Formula, Space group, Theory, Result
Ba3AsBr3, Pm-3m, MS0, hole effective mass (harmonic mean over directions) 0.400 m_e
Cd2Br3Cl3, C2, DFT-PBEsol, hole effective mass (harmonic mean over directions) 2.257 m_e; ω_max(Γ) of the simulation cell 268.2 cm^-1; mixing energy relative to CdBr3 and CdCl3 in the C2 structure -13.80 meV/atom